Task: estimate the rev-vdW-DF2 result for an adlayer of MoCp on Mo(110) (in-plane cell area 1.12 nm²).
Answer: work function at a coverage of 0.9 per nm² 4.47 eV, Bader net charge per adsorbed species (mean) at 0.9/nm² 0.05 e, work function at a coverage of 2.7 per nm² 3.49 eV, Bader net charge per adsorbed species (mean) at 2.7/nm² -0.51 e, work function at a coverage of 3.6 per nm² 3.67 eV and Bader net charge per adsorbed species (mean) at 3.6/nm² -0.41 e

Task: estimate the PBEsol on HSE06 geometries result for the model's 7 O atoms bonded to one Ga, one In and one Zn in the amorphous InGaZn4O7 in a stack of a-HfO$_2$ on a-InGaZn$_4$O$_7$ (remark: atoms' shifts narrowly missed their lab check; one small model of the interface).
Answer: site-averaged O 1s XPS binding energy shift from the mean peak position inside the amorphous InGaZn$_4$O$_7$ (initial-state approximation) -0.26 eV, min ΔE$_B$(O 1s, initial state) relative to the amorphous InGaZn$_4$O$_7$ interior mean -0.52 eV and max. initial-state O 1s BE shift (vs. mean BE inside the a-InGaZn$_4$O$_7$) -0.02 eV

Task: estimate the PBEsol on HSE06 geometries result for a Ni interstitial in 4H-SiC [P6$_3$mc, No. 186] (4H polytype, charge +2, spin 1, about C3v symmetry, nucleus: Ni with 6 C at 2.08 to 2.26 Å and 6 Si at 2.15 to 2.56 Å, part of the defect and with the most spin) (remark: not checked against measurements).
Answer: eQV_zz/h for ⁶¹Ni -1.08 MHz

Q: What does transition-state theory on r2SCAN+rVV10 give for tricarbonyl(trimethylenemethane)ruthenium adsorbed on a full inhibitor layer of acetylacetone (enol) (bound by Hacac + OH* → C5H7O2* + H2O; 3.3 per nm²) on a-HfO$_2$ slab with 6.7 surface OH per nm² (A = 1.19 nm² per cell) (remark: not checked against measurements; one patch of a glass that a learned potential made; with estimated vibrations)?
A: The common logarithm of k$_{des}$ in s⁻¹ for the molecularly adsorbed species leaving intact at 150 °C is 12.4.

Task: estimate the ωB97M-V//r2SCAN+rVV10 result for the reaction Mo(CO)6 → Mo(CO)5* + CO on amorphous SiO2 with 4.1 OH per nm² (1.45 nm² cell) (remark: not checked against measurements; one patch of a glass that a learned potential made; the slab has a lower form).
Answer: adsorbed-product state energy with respect to the isolated reactants -0.06 eV, energy of the separated products relative to the separated reactants 0.05 eV and desorption energy of the gaseous by-product 0.11 eV

Q: What does transition-state theory on r2SCAN+rVV10 give for bis(diethylamino)silane adsorbed on clean Ru(0001) (1.57 nm² supercell, gas pressure 10 Pa)?
A: The log10 of the equilibrium fractional coverage of the molecular (non-dissociated) precursor state at 250 °C, ignoring its reactions is -0.1.

Task: estimate the DD-r2SCAN result for a Zn monovacancy in zincite (ZnO) (most stable geometry for each charge state) (remark: not checked against measurements).
Answer: minimum principal component of the elastic dipole tensor, charge state -2, Fermi level at the valence band maximum (positive for expansion) 0.8 eV, intermediate principal value of the elastic dipole tensor (positive = expansive) for charge state -2, Fermi level at the VBM 1.6 eV and maximum principal elastic dipole, charge -2, E$_F$ − E$_{VBM}$ = 0 (positive for expansion) 1.6 eV

Q: What does PBEsol on r2SCAN+rVV10 geometries give for an orthorhombic (Pca2_1) Hf$_{0.5}$Zr$_{0.5}$O$_2$(001) ferroelectric capacitor with C-terminated TaC(111) electrodes at zero bias (8 cation planes thick, ordered alloy, rock-salt TaC strained to fit the film, single domain, polarization counted from cubic fluorite) (remark: the same calculation in HSE06 missed its lab check; an electrode reconstructed; an interface reacted)?
A: The n-type Schottky barrier with polarisation pointing away from the interface is 1.90 eV, the electron barrier Φ$_e$ at the interface with positive bound polarization charge is 2.09 eV, the φ$_{Bp}$ at the interface where P points from the electrode into the film is 2.19 eV and the hole injection barrier at the electrode to which the polarization points is 2.01 eV.

Q: What does r2SCAN+rVV10 give for Al-doped, O-deficient tetragonal Hf$_{0.5}$Zr$_{0.5}$O$_2$ (P42/nmc) with Al on 12.5% of cation sites and compensating vacancies on 3.12% of O sites (coherent with the (001) plane of the polar phase at +2% biaxial strain, in its own most stable orientation, one SQS supercell (Hf$_{14}$Zr$_{14}$Al$_4$O$_{62}$)) (remark: the tetragonal cell is distorted, and is tetragonal only on average)?
A: The O effective coordination number is 2.9 and the average bond length of O is 2.083 Å.

Q: What does r2SCAN+rVV10 give for a rutile cell of 8 TiO$_2$ formula units in which germanium replaces 1 of the titanium atoms (C2/m phase, (110) film, biaxial strain of +2%) (remark: not checked against measurements; for one orientation of the dopants)?
A: The average Ti bond length is 1.958 Å, the shortest Ti bond length is 1.840 Å, the effective coordination number (ECoN) of Ti is 5.7, the largest deviation of Ti from its ideal lattice site is 0.18 Å, the average Ge bond length is 1.920 Å and the shortest Ge bond length is 1.896 Å.

Task: estimate the PBEsol result for NaTaO$_3$ perovskite ((001) film at +3% biaxial strain, space group Cc, pseudocubic axes a ≤ b) (remark: not checked against measurements).
Answer: cell parameter a 4.007 Å, lattice parameter b 4.007 Å, lattice parameter c 3.854 Å, volume per formula unit 61.88 Å3 and average cation–anion–cation bond angle between linked octahedra 162.4 deg

Task: estimate the DLPNO-CCSD(T)/CBS//B3LYP-D4 plus ωB97M-V/SMD solvation result for the aqueous cleavage of the Si-H bond of Si(SiH3)2(OH)-H (a cluster model of silicon) by water (3 further explicit waters, in pure water, associative path) (remark: this method missed its lab check; the change with temperature is unreliable).
Answer: log10 of the pseudo-first-order Eyring rate constant per bond in s⁻¹ at 80 °C in pure water -5.0 and log10 of the pseudo-first-order Eyring rate constant per bond in s⁻¹ at 160 °C in pure water -3.2

Q: What does PBEsol give for a 6-atom Al cluster on θ-TaN(0001), with a full layer of NH in the places of the next N (lowest flat-lying form) (remark: a lower flat form between the capping groups may have been missed; the flat form may be barely stable, or a saddle; an idealized termination)?
A: The shortest Al-Al internuclear distance in the cluster is 2.57 Å, the closest contact with a surface H atom is 2.54 Å, the sum of the Bader charges of the cluster atoms is 0.07 e, the net spin magnetisation of the cluster by Hirshfeld partitioning is 0.0 Bohr magnetons and the metal–support adhesion energy of the whole cluster, with the free cluster held in its adsorbed shape (positive if bound) is 0.96 eV.

Task: estimate the r2SCAN+rVV10 result for the 180° domain boundary on (10-10) in wurtzite GaN (IDB* (zigzag) inversion domain wall, biaxial strain -1% normal to the polar axis).
Answer: avg. Ga bond length, mid-domain 1.934 Å, Ga mean bond length (domain wall) 1.927 Å and mean bond length l$_{av}$ of Ga at the top of the barrier to domain-wall motion 1.919 Å

Q: What does rev-vdW-DF2 give for the reaction Al(CH3)3* → Al(CH3)2* + CH3* on Al-terminated γ-TiAl(110) (remark: this method missed its lab check; the top lies below the separated reactants or products)?
A: The E$_a$ from the adsorbed reactant is 0.03 eV and the apparent activation energy relative to the gas-phase reactant is -0.95 eV.

Task: estimate the r2SCAN + a Boltzmann size-effect model result for hexagonal Ni$_3$SrGe$_2$ [P6$_3$/mmc, No. 194] (monocrystalline with (10-11) top facet, current flow along [-12-10], zero surface specularity) (remark: not checked against measurements; its bulk resistivity comes from a calculation that missed its lab check).
Answer: electrical resistivity as a 5 nm thin film at 295 K 19.6 μΩ·cm, electrical resistivity as a 10 nm thin film at 295 K 14.0 μΩ·cm and electrical resistivity as a 20 nm thin film at 295 K 11.0 μΩ·cm